Computed values

Calculations on an adlayer of atomic H on Si-terminated Mo3Si(110) (1.35 nm² cell) with rev-vdW-DF2 (remark: not checked against measurements; lies above a mixture of thinner and denser layers in rev-vdW-DF2) yield a ΔEf per adsorbate at 3.0 nm^-2 vs. H2(g), mean of -0.08 eV, a ΔEf per adsorbate at 5.9 nm^-2 vs. H2(g), mean of -0.11 eV, a ΔEf per adsorbate at 8.9 nm^-2 vs. H2(g), mean of -0.11 eV and a ΔEf per adsorbate at 11.8 nm^-2 vs. H2(g), mean of -0.12 eV.